Simulation summary

| formula | space group | system | functional | remark | result |
|---|---|---|---|---|---|
| gaseous Ta(SiCl3)Cl4 | - | name: tetrachloro(trichlorosilyl)tantalum | G0W0@ωB97X-D3(BJ)//ωB97X-D3(BJ) | not checked against measurements | binding energy of occupied level 7, counted from the highest, with levels of like energy grouped 13.4 eV; binding energy of occupied level 8, counted from the highest, with levels of like energy grouped 13.9 eV; binding energy of occupied level 9, counted from the highest, with levels of like energy grouped 13.9 eV; binding energy of occupied level 10, counted from the highest, with levels of like energy grouped 14.4 eV; binding energy of occupied level 11, counted from the highest, with levels of like energy grouped 14.8 eV; binding energy of occupied level 12, counted from the highest, with levels of like energy grouped 14.9 eV |
| bare GaN(10-10) | - | reaction PH3(g) → PH2* + H* (dissociative adsorption; PH2 goes to the Ga atom and H to the N atom) at two bonded surface atoms (bare Ga and bare N), 1.32 nm² surface cell | r2SCAN+rVV10 | - | product-state bond length of the newly formed P–Ga bond 2.32 Å; product-state bond length of the newly formed H–N bond 1.02 Å |
| rhenium | P63/mmc, No. 194 | vacancy-mediated migration of potassium, replacing rhenium, with a rhenium-site vacancy as its partner | PBEsol on r2SCAN geometries | the same calculation in r2SCAN missed its lab check on differences between solutes; may not be converged with the cell's size | diffusion activation energy at the equilibrium vacancy concentration 4.08 eV; activation energy for diffusion with a frozen-in vacancy concentration 0.59 eV |
| a-SiO2 with 4.1 F atoms/nm² | - | etch step (*O)3SiF + HF(g) → (*O)2SiF2 + *OH (HF breaking the Si-O back bond), cleavage of the 1.64 Å bond of the Si initially coordinated by F at 1.56 Å and O at 1.61, 1.62 and 1.64 Å, cell area 1.45 nm² | r2SCAN+rVV10 | one patch of a glass that a learned potential made; one site of one small amorphous model; the surface is metastable, as it has a lower form; charges from the smooth valence density | q_Bader(TS) summed over the atoms from the gas -0.09 e; net Bader charge on the atoms originating from the gas, with the products adsorbed -0.16 e |
| O vacancy near the interface of orthorhombic HfO2(100) on amorphous SiO2 | - | 0.6 Å into the amorphous SiO2 from interface 1, at a site bonded to 1 Hf + 1 Si, Fermi level at the VBM of orthorhombic HfO2, against O2 molecules | HISS | one site in one model; the carrier is trapped on other atoms nearby; not converged with the cell's size; not checked against measurements | E_f (q = -2) 17.87 eV |
| splitting of the silicon–hydrogen bond of Si(SiH3)3–H (a cluster mimicking silicon) by the F⁻ anion in water | - | associative path, 1 extra explicit water, 1 M etchant | PBE0-D3(BJ)/SMD//B3LYP-D4 | this method missed its lab check; the change with temperature is unreliable; with so few waters the barrier may be far off | base-10 logarithm of the per-bond Eyring rate in s⁻¹ at 80 °C and an etchant concentration of 1 mol L⁻¹ 0.1 |
| amorphous Ga-Zn oxide (Ga:Zn = 1:5) | - | O atom (bonded to 4 Zn; 3.29 Å from the defect) at interstitial H (charge +1; as a hydroxyl; nearest metals Zn at 2.6 Å, Zn at 2.6 Å, Zn at 2.7 Å, Zn at 3.1 Å and Ga at 3.4 Å) | r²SCAN | such values missed their lab check; a learned potential made the glass; includes a lasting rearrangement of the glass | ¹⁷O C_Q 1.20 MHz; η (EFG) 0.78 |
| pristine Ru(0001) | - | band of the skeletal bend at N bonded to two C and two Ru (mixed with the rock of CH3 bonded to N; symmetric Ru-N stretch of N bonded to two C and two Ru; the highest in wavenumber of 3 such; one mode per cell) at the reacting site before the step NMe2* → MeN=CH2* + H* (earlier: NMe2 is adsorbed alone), cell area 1.0 nm² | r2SCAN+rVV10 | such values missed their lab check in r2SCAN+rVV10 | harmonic frequency ω 516 cm-1; harmonic freq. (deuterated, H → D) 439 cm-1 |
| the reaction HCOOH* → COOH* + H* on Rh(111) precovered with 1.3 acac per nm² | - | 1.57 nm² cell, acac: acetylacetonate | RPBE//rev-vdW-DF2 | any barrier to entering the layer is left out | transition-state energy referenced to the vapor-phase reactant 0.74 eV |
| ordered Hf0.5Zr0.5O2 | Pc, No. 7 | titanium at the hafnium position complexed with yttrium at the hafnium position (Ti_Hf–Y_Hf), polar orthorhombic phase, Hf and Zr in alternate (001) planes, charge 0, spin 1/2, about C1 symmetry, nucleus: Y with 7 O at 2.14 to 2.55 Å, part of the defect, 4.67 Å from the atom with the most spin | DD-PBE0 on HSE06 geometries | hardly checked against measurements for such a metal; a lower, rearranged state exists; the isotropic part lacks core polarization | isotropic part of the ⁸⁹Y hyperfine tensor -1.49 MHz; anisotropic ⁸⁹Y hyperfine parameter b (A∥ = a + 2b) -0.96 MHz |
| distorted, bare (100) slab of cubic TaN | - | O atom (bonded to C, and to Ta of the surface; one of 4 alike) of intact adsorbed dicobalt hexacarbonyl tert-butylacetylene, adsorbed at a surface density of 0.65 × 10¹⁴ per cm² | r2SCAN+rVV10 | the thin slab distorts; the surface is metastable, as it has a lower form; a lower magnetic state wasn't used; partly dissociated, with a bond stretched by over 18% | d_O-C 1.25 Å; length of the O-Ta bond to the substrate 2.13 Å; height h above the top non-H atom of the adsorbate-free slab 1.5 Å |
| copper | Fm-3m, No. 225 | Ge randomly substituted for Cu, 2.9 for every 100 atomic sites of the perfect crystal | r2SCAN on PBEsol geometries | - | density of states at the Fermi level 0.29 states/(eV atom) |
| aqueous Ge-Se scission with H3PO4 as the etching species (GeH2(OH)-SeGeH3 cluster for GeSe) | - | reactants plus 3 explicit H2O, etchant conc. 1 M, direct non-adduct route | r2SCAN-D4/SMD//B3LYP-D4 | this method missed its lab check; rough, as its top isn't a saddle | ΔG‡(25 °C, largest rise from reactants or any earlier minimum) 73.4 kJ/mol; base-10 logarithm of the per-bond Eyring rate in s⁻¹ at 25 °C and an etchant concentration of 1 mol L⁻¹ -0.1 |
| amorphous InGaZnO_x (In/Ga/Zn molar ratio 1/4/1) | - | Ga atom (bonded to 4 O; 3.18 Å from the defect) at an O vacancy (charge 0; the missing O was bonded to 2 Ga and 1 Zn; nearest metals Zn at 1.3 Å, Ga at 1.5 Å, Ga at 2.9 Å, Ga at 3.2 Å and Ga at 3.3 Å) | r²SCAN | such values missed their lab check; a learned potential made the glass | ⁷¹Ga quadrupolar coupling constant C_Q 11.0 MHz; η (EFG) 0.82 |
| oxygen vacancy near the a-La2O3/a-SiO2 interface | - | layer: amorphous La2O3, distance from interface 1: 4.1 Å, bonded atoms: 4 La | r²SCAN | one site in one model; shallow levels aren't counted; a nearby site is lower; a lower state of another sort isn't counted; a lower structure may be missing | stable defect charge at E_F − E_V = 0, with E_V that of a-La2O3 2 e; defect charge state with the Fermi level at the conduction band edge of amorphous La2O3 0.00 e |
| Ir(111) covered by a quarter monolayer of fcc-hollow O in a (2×2) structure | - | band of the bend of CH bonded to two C and Ru (mixed with the C-C stretch of CH bonded to two C and Ru; the highest in wavenumber of 6 such; 2 modes per cell) at the reacting site after the step RuCp2 → Ru(C5H5)* + C5H5*, cell area 1.0 nm² | r2SCAN+rVV10 | such values missed their lab check in r2SCAN+rVV10; the product may have lower forms | intensity-weighted average harmonic wavenumber 1433 cm-1; harmonic freq. (deuterated, H → D) 1313 cm-1 |
| elemental silicon | - | arsenic at a substitutional site complexed with arsenic at a substitutional site (As_Si–As_Si), spin state with total moment 1 μB for defect charge +1 and 0 μB for defect charge 0 | DD-r2SCAN | it has rearranged away from the named sites; the pair isn't bound at some charges; one vibration describes it poorly; from an extrapolated curve; such barriers missed their lab check, and real ones can be far lower | classical barrier for hole capture at charge state 0 (configuration-coordinate diagram) 0.01 eV |
| a-Ga-Zn-O (cation ratio Ga:Zn = 2:1) | - | Zn atom (bonded to 3 O; to 4 O without the defect; 2.09 Å from the defect) at an O vacancy with one H 3.4 Å away (charge +1; as H on metal; the missing O was bonded to 2 Ga and 1 Zn; the metals nearest to the vacant site are Ga at 1.7 Å, Ga at 2.0 Å, Zn at 2.1 Å, Ga at 3.3 Å and Zn at 3.4 Å) | HSE06 on r2SCAN geometries | such values missed their lab check; a learned potential made the glass | ⁶⁷Zn C_Q 53.0 MHz |
| wurtzite AlN | P63mc | Ir on Al's site, net spin 2 μB at charge 0 and 3 μB at charge -1 | HISS | such values missed their lab check | photoluminescence linewidth at 0 K for recombination of a conduction-band electron with the defect in charge state 0 0.48 eV; emission bandwidth at 0 K for hole capture by a center of charge -1 0.45 eV |
| Si3H8* → SiH3SiH2* + SiH3* on tetragonal MoSi2(112) (Si-terminated) with 5.6 I/nm² preadsorbed | - | surface cell area 1.24 nm² | RPBE//rev-vdW-DF2 | the surface itself rearranges; the layer rearranges into a higher form than its reference, and a lower one may exist; the barrier may be far too high, as the path may not begin at the reactant's lowest pose; the search may have missed a lower arrangement of the layer; only an estimate, as no saddle converged | E_a,rev (from separately adsorbed products) 2.52 eV |
| gaseous SOI2 | - | name: diiodooxosulfur | binary-encounter-Bethe (BEB) theory on G0W0 levels//ωB97X-D3(BJ) | not checked against measurements | electron energy at the peak of the ionisation cross section 62 eV |
| OH/β-Si3N4(0001) with 6.0 nm⁻² Si–H and 6.0 nm⁻² NH | - | coverage 0.67 per nm², reacted: its O on 1 Si, H came loose from the slab, and in the surface 1 Si-H bond opened | RPBE-D3//r2SCAN+rVV10 | not checked against measurements; other products may be lower | reactive chemisorption energy, gas-phase reference (negative = exothermic) -1.59 eV |
| amorphous In-Ga-Zn oxide (In:Ga:Zn = 3:1:1) | - | O atom (bonded to 2 In and 1 Ga; 2.79 Å from the defect) at interstitial H (charge -1; as H on metal; nearest metals In at 1.9 Å, In at 2.2 Å, Ga at 2.8 Å, Zn at 2.9 Å and In at 2.9 Å) | HSE06 on r2SCAN geometries | such values missed their lab check; a learned potential made the glass; usually not the lowest form at this charge | ¹⁷O C_Q 6.03 MHz |
| amorphous InGaZnO_x (In/Ga/Zn molar ratio 2/1/1) | - | O atom (bonded to 3 In and 1 Zn; 2.94 Å from the defect) at an O vacancy with one H 2.6 Å away (charge -1; as H on metal; the missing O was bonded to 1 In, 1 Ga and 2 Zn; the metals nearest to the vacant site are Ga at 1.6 Å, In at 1.7 Å, Zn at 2.2 Å, Zn at 2.3 Å and Zn at 3.6 Å) | LAK on r2SCAN geometries | such values missed their lab check; a learned potential made the glass; metals trap two of the electrons, and in HSE06 such forms are almost never as stable as charge +1 | ¹⁷O C_Q -2.15 MHz |